First-principles data

## CeH2CP2O6 (No. 12)
r²SCAN+U results
elastic tensor component C44: 30.1 GPa
elastic tensor component C55: 29.6 GPa
elastic tensor component C66: 19.8 GPa
elastic tensor component C15: -10.0 GPa
elastic tensor component C25: 3.1 GPa
elastic tensor component C35: 7.6 GPa

## Cu3Mo2O10 (No. 14)
r²SCAN results
elastic tensor component C11: 38.9 GPa
elastic tensor component C12: 22.8 GPa
elastic tensor component C13: 20.5 GPa
elastic tensor component C22: 58.5 GPa
elastic tensor component C23: 20.9 GPa
elastic tensor component C33: 138 GPa

## Ca3AgGa2 (Cmmm)
r²SCAN results
elastic tensor component C44: 35.7 GPa
elastic tensor component C55: 38.0 GPa
elastic tensor component C66: 10.5 GPa

## Ba2CuSb2 (No. 12)
r²SCAN+rVV10 results
elastic tensor component C46: 3.9 GPa